Calculated properties

Compound  Symmetry  Case  Functional  Remark  Result
gaseous Rh(EtCp)(CO)2  -  name: dicarbonyl(ethylcyclopentadienyl)rhodium  ωB97M-V//ωB97X-D3(BJ)  -  C 2p component of the MO hosting the attached electron after geometry relaxation of the anion 40 %; Rh 4d component of the MO hosting the attached electron after geometry relaxation of the anion 33 %; C 2s component of the MO hosting the attached electron after geometry relaxation of the anion 12 %; O 2p component of the MO hosting the attached electron after geometry relaxation of the anion 8 %; proportion of the added electron's orbital lying outside the occupied shells of the free atoms at the optimized anion geometry 6 %; r_rms of the extra electron's orbital in the relaxed anion 2.2 angstrom
amorphous Al₂O₃ with 7.2 OH per 100 Å² of surface  -  reaction O-H* + Ru(EtCp)2 → O-Ru(EtCp)* + EtCpH (Ru(EtCp)2 = bis(ethylcyclopentadienyl)ruthenium) at a full inhibitor layer of bis(dimethylamino)dimethylsilane (bound by SiMe2(NMe2)2 + H* → SiC4H12N* + C2H7N; 1.8 per nm²), less one molecule per cell,, lateral cell area 1.11 nm², under 10 Pa of gas  transition-state theory on r²SCAN+rVV10  not checked against measurements; an unconfirmed saddle; one patch of a glass that a learned potential made; the slab has a lower form; with estimated vibrations  Arrhenius activation energy referenced to the adsorbed state at 250 °C 1.93 eV; log10 A (s⁻¹), reaction from the adsorbed state, 250 °C 12.1; base-10 logarithm of the unimolecular rate constant from the adsorbed state in s⁻¹ at 250 °C -6.5; common logarithm of the rate coefficient for the reverse process (per second) at 250 °C 10.5; log10 of the reactive sticking probability at 250 °C -14.5
a-Si₃N₄ with an areal density of 4.3 per nm² for NH₂ and 4.3 per nm² for NH  -  reaction N-H* + Ru(EtCp)(dmpd) → N-Ru(EtCp)* + Hdmpd (Ru(EtCp)(dmpd) = (2,4-dimethylpentadienyl)(ethylcyclopentadienyl)ruthenium) at a full inhibitor layer of acetylacetone (enol) (bound by Hacac + NH2* → C5H7O2* + NH3; 3.4 per nm²), lateral cell area 1.16 nm², under 10 Pa of gas  transition-state theory on HSE06-D3(BJ)//r²SCAN+rVV10  not checked against measurements; from a constrained structure, not a true saddle; its edge-sharing tetrahedra may be unusually reactive; one patch of a glass that a learned potential made; other bonds change too; the final products' energy is unknown; the slab has a lower form; with estimated vibrations  base-10 logarithm of the per-site net rate in s⁻¹ at 150 °C, assuming no competing reactions -70.1; base-10 logarithm of the per-site net rate in s⁻¹ at 250 °C, assuming no competing reactions -56.8; base-10 logarithm of the per-site net rate in s⁻¹ at 350 °C, assuming no competing reactions -47.8
gas-phase dissociative ionization e⁻ + Rh(OMe)2 → Rh(OMe)⁺ (rearranged) + OCH3 + 2 e⁻  -  -  PBE0-D3(BJ)//ωB97X-D3(BJ)  not checked against measurements  reaction threshold energy from thermochemistry at 0 K 10.12 eV
4-atom Ag cluster on θ-TaN(0001) terminated by one monolayer of NH in the next N positions  -  lowest-energy structure found, unreacted with the surface  RPBE  the same calculation in r2SCAN+rVV10 missed its lab check; a larger cell may hold a lower, longer shape; an idealized termination  binding energy per atom relative to isolated adatoms (positive = bound) 0.84 eV; detachment energy of one atom to an isolated adatom 1.26 eV; E_form per atom (vs. bulk metal) 1.00 eV; average binding energy per atom of the supported cluster, free-atom reference (positive = bound) 1.01 eV; energy required to break up into separate 2- and 2-atom clusters on the surface 0.77 eV
Al-doped monoclinic HfO₂ (P21/c) with Al on 6.25% of cation sites and charge-compensating vacancies on 1.56% of O sites  -  on a (111) polar-phase template at 0% epitaxial strain, in its own energetically favored orientation, one Hf₃₀Al₂O₆₃ quasirandom configuration  HSE06 on r²SCAN+rVV10 geometries  not checked against measurements; the monoclinic phase is strongly distorted  calculated band gap (counting any defect levels) 5.84 eV
Ge(111):H  -  reaction Si2H6(g) + H* → Si2H5* + H2(g) (exchange with a surface group; the molecule's Si atom gives one of its own H atoms to the leaving group, and takes the surface's) at a surface Ge atom, 1.25 nm² surface cell  ωB97M-V//r²SCAN+rVV10 with a CCSD(T) cluster correction  not checked against measurements  activation energy with respect to the adsorbed reactant 2.30 eV; ΔE_TS with reactants at infinite separation as reference 2.03 eV; reverse activation barrier measured from the adsorbed final state 2.54 eV; overall kinetic barrier for reaction and desorption (largest cumulative climb between any state and a later one) 2.30 eV
amorphous oxide with a metal composition of In:Ga:Zn = 1:1:4  -  Ga atom (bonded to 4 O; 2.85 Å from the defect) at interstitial H (charge -1; as a hydroxyl; nearest metals Zn at 2.4 Å, Zn at 2.5 Å, Ga at 2.5 Å, Ga at 2.8 Å and In at 3.2 Å)  LAK on r²SCAN geometries  such values missed their lab check; a learned potential made the glass; it may ionize in a larger cell; metals trap two of the electrons, and in HSE06 such forms are almost never as stable as charge +1; includes a lasting rearrangement of the glass  C_Q (e²qQ/h) of ⁷¹Ga -12.7 MHz
the reaction OH* → H* + O* on Rh(111)  -  -  optB88-vdW//rev-vdW-DF2  not checked against measurements  ΔE of reaction with adsorbates at infinite separation -0.25 eV
bond-breaking step that turns adsorbed C₂H₅ into adsorbed C₂H₄ plus hydrogen adatom on Si/Ti-terminated Ti₅Si₃(0001)  -  -  RPBE//rev-vdW-DF2  its magnetic state may differ from rev-vdW-DF2's; the program warned about an electronic state; the barrier may be too low, as DFT didn't follow the whole path  energy barrier for the surface reaction from the adsorbed initial state 0.90 eV
the gas-phase reaction In(thd) → In + thd  -  thd: 2,2,6,6-tetramethyl-3,5-heptanedionato  a collision-limit estimate on CCSD(T)//PBE0-D3(BJ)  not checked against measurements; spin-orbit coupling is treated only roughly  upper-bound log10 k(p→∞) at 200 °C, with k in s⁻¹ -24.4; upper-bound log10 k(p→∞) at 300 °C, with k in s⁻¹ -17.0; upper-bound log10 k(p→∞) at 400 °C, with k in s⁻¹ -11.8
bond-breaking step that turns adsorbed HN(CH₃)₂ into adsorbed N(CH₃)₂ plus hydrogen adatom on Hf/N-terminated HfN(100)  -  -  rev-vdW-DF2  the program warned about an electronic state  TS N···H distance (bond cleavage) 1.51 angstrom; magnitude of the imaginary vibrational wavenumber at the saddle point, slab kept rigid 1359 cm^-1; net Bader charge of the adsorbate at the transition state -0.65 e; ZPVE correction to the forward barrier height -0.25 eV
an isolated pair of neutral H and Cr atoms  -  lowest electronic state found, head-on collision, by centre-of-mass energy  scalar-relativistic CCSD(T)  not checked against measurements  apsis of the collision at 1 eV 1.119 angstrom; apsis of the collision at 3 eV 1.027 angstrom; apsis of the collision at 10 eV 0.847 angstrom; apsis of the collision at 30 eV 0.639 angstrom; apsis of the collision at 100 eV 0.4343 angstrom; apsis of the collision at 300 eV 0.2819 angstrom
clean Co(0001) surface  -  reaction Hacac → C5H7O2* + H* (by C-H scission; Hacac = acetylacetone (enol)), lateral cell area 0.84 nm², under 10 Pa of gas  transition-state theory on optB88-vdW//r²SCAN+rVV10  r2SCAN+rVV10 missed its lab check on sticking probabilities  Arrhenius activation energy referenced to the adsorbed state at 250 °C 0.28 eV; base-10 logarithm of the unimolecular rate constant from the adsorbed state in s⁻¹ at 250 °C 9.7; common logarithm of the rate coefficient for the reverse process (per second) at 250 °C 6.6; log10 of the reactive sticking probability at 250 °C -0.3
formation of MoO₂ and CO₂ from MoO₃ and CO by gas-phase O-atom transfer  -  -  ωB97M-V//ωB97X-D3(BJ)  this method missed its lab check on activation energies  enthalpic barrier at 298 K from infinitely separated reactants along the triplet reaction path 143.7 kJ mol⁻¹
KNbO₃ with the perovskite structure  -  coherent (001) layer, biaxial misfit strain u_m = +3%, Amm2 phase, pseudo-cubic axes ordered a ≤ b  r²SCAN+rVV10  this method missed its lab check; the cell is polar, so this may be a frozen ferroelectric's response; r2SCAN+rVV10 missed a lab check of how strain shifts anatase's soft mode  soft-mode frequency ω_s in the a direction 303 cm^-1; frequency of the b-polarised soft phonon 303 cm^-1; soft-mode frequency along the c axis 199 cm^-1; fraction of the a-axis ionic permittivity due to the soft mode 0.36; relative weight of the soft mode in the phonon part of the permittivity (E ∥ b) 0.35; soft-mode share of the c-axis lattice permittivity 0.84
one Fe adatom on unsupported graphene with a double vacancy whose 4 dangling bonds are each capped by one H  -  -  r²SCAN+rVV10  this method missed its lab check  E_ads at the most favorable site, referenced to the isolated atom, positive for binding 1.49 eV; saddle-point energy for passing through, measured from the free-atom limit -0.76 eV; energy relative to bulk Fe at its deepest site 3.39 eV; saddle-point energy for Fe permeation through the sheet, relative to bulk Fe 4.13 eV; energy change from an adatom on the pristine sheet to the most stable site -0.83 eV; energy change from an adatom on the pristine sheet to the transition state for crossing the sheet -0.10 eV
aminated monoclinic HfO₂(001) surface carrying 3.8 μ-NH₂ and 3.8 μ-OH groups per nm²  -  etch step *Hf + *OH + HF(g) → *Hf-F + H2O(g) (HF turning OH into H2O), 1.06 nm² surface cell  transition-state theory on r²SCAN+rVV10  not checked against measurements; the products lie above the transition state; the surface is metastable, as it has a lower form  log10 of the reaction rate per free site (s⁻¹) from the gas at 1 Torr and 600 °C 4.6
HCOOH adsorbed on bare NiSi(010), in the setting Pnma, whose b is the shortest axis  -  coverage 0.89 per nm², intact  r²SCAN+rVV10  the thin slab distorts; the surface is metastable, as it has a lower form  net QTAIM charge of the adsorbate -1.45 e; Δφ upon adsorption -0.24 eV
Si_Al substitutional defect at the Σ9 (221)[11̄0] symmetric tilt GB in RuAl (CsCl type)  -  Γ = 1/0.80 atoms/nm²  r²SCAN  not checked against measurements  Rice-Wang ΔW_sep per solute, no solute migration to a better surface site after cleavage (< 0 embrittling) 0.27 eV; change in the Griffith work of interfacial separation due to the solute (solute left at the site where cleavage finds it) 0.05 J/m2; free-surface segregation energy ΔE_seg^FS in RuAl, relative to the solute on a substitutional bulk site, with the solute where cleavage leaves it (negative = segregation favored) -0.05 eV
amorphous InZnO_x (In/Zn = 2/1)  -  In atom (bonded to 6 O; to 5 O without the defect; 2.65 Å from the defect) at interstitial H (charge -1; as a hydroxyl; nearest metals Zn at 2.6 Å, In at 2.7 Å, In at 2.8 Å, Zn at 2.9 Å and In at 3.1 Å)  HSE06 on r²SCAN geometries  such values missed their lab check, which had only other elements; a learned potential made the glass; it may ionize in a larger cell; metals trap two of the electrons, and in HSE06 such forms are almost never as stable as charge +1  C_Q(¹¹⁵In) -337 MHz
RhAl  Pm-3m  free-standing 1.05 nm thick (110) film, 5 atomic layers, with 8 F atoms/nm² adsorbed in an ordered layer on the top face  r²SCAN  -  relaxed interlayer distance between layers 1 and 2 from the top 2.154 angstrom; relaxed interlayer distance between layers 2 and 3 from the top 2.083 angstrom; relaxed interlayer distance between layers 3 and 4 from the top 2.106 angstrom
intermediate complex in the ligand exchange MoO₂Br₂ + BH₃ → MoH(O)₂Br + BH₂Br in the gas phase  -  singlet, whose only reacting bonds are the old Mo-Br and the new Mo-H, off the path  PBE0-D3(BJ)//ωB97X-D3(BJ)  not checked against measurements  ΔH(298 K) relative to separated reactants -83.8 kJ mol⁻¹
gas-phase reaction TaCl4(NEt2) → TaHCl4 + EtN=CHMe  -  -  PBE0-D3(BJ)  not checked against measurements  enthalpy of reaction at 298 K 200.0 kJ mol⁻¹; entropy change of the reaction at 298 K and 1 bar 191 J/(mol K)